DFT results

## a free-standing (010) film of 6 cation layers cut from polar orthorhombic (Pca21) Hf0.5Zr0.5O2, polar axis c, Hf and Zr in alternate planes, with 1 HF taken up on each face per 27 Å² cell
one-shot HSE06 on r2SCAN+rVV10 orbitals and geometries results
remark: not checked against measurements; the bare film is only metastable; sensitive to the arrangement of H
IP − IP_bare (each from the bulk valence band edge and averaged over both faces): 0.42 eV

## free-standing (110) slab of tetragonal (P42/nmc) ZrO₂ with 6 cation layers, indexed on a 3.6 × 3.6 × 5.2 Å cell, with 1 HCl taken up on each face per 26 Å² cell
HSE06 on r2SCAN+rVV10 geometries results
remark: not checked against measurements; the bare film is only metastable; it may have no barrier to the lower form; sensitive to the arrangement of H; only metastable
IP − IP_bare (each from the bulk valence band edge and averaged over both faces): -0.27 eV